Calculated properties

## monoclinic ZrO2 [P21/c], C on O's site next to Si on Zr's site, charge +1, spin 1/2, on the O site with 4 Zr at a mean 2.21 Å, about C1 symmetry, nucleus: Zr with 7 O at 2.02 to 2.41 Å, 3.39 Å from the atom with the most spin
PBEsol on HSE06 geometries results
remark: this charge is never the stable one; the isotropic part lacks core polarization
⁹¹Zr dipolar hyperfine term T (A∥ = a_iso + 2T): -2.00 MHz

## ZrHfO₄ [Pc], Mg_Hf-W_Hf associate, polar orthorhombic phase, Hf and Zr in alternate (001) planes, charge -2, spin 1, about C1 symmetry, nucleus: Zr with 7 O at 2.03 to 2.26 Å, 3.4 Å from the atom with the most spin
PBEsol on HSE06 geometries results
remark: hardly checked against measurements for such a metal; the isotropic part lacks core polarization
⁹¹Zr dipolar hyperfine term T (A∥ = a_iso + 2T): 0.33 MHz

## ZrSiO4 [I41/amd], F on O's site next to a vacancy of O, charge 0, spin 1/2, about Cs symmetry, nucleus: Zr with 6 O at 2.11 to 2.27 Å and 1 F at 2.28 Å, 3.07 Å from the atom with the most spin
HSE06 results
remark: hardly checked against measurements for such a metal; this charge is never the stable one; the orbital term is left out, and may be large; the isotropic part lacks core polarization
⁹¹Zr dipolar hyperfine term T (A∥ = a_iso + 2T): -11.9 MHz

## monoclinic HfO₂ [P2₁/c], La_Hf-Zr_Hf associate, charge +2, spin 3/2, about C1 symmetry, nucleus: Zr with 7 O at 2.05 to 2.19 Å, part of the defect, 7.86 Å from the atom with the most spin
HSE06 results
remark: the isotropic part lacks core polarization
⁹¹Zr dipolar hyperfine term T (A∥ = a_iso + 2T): -0.24 MHz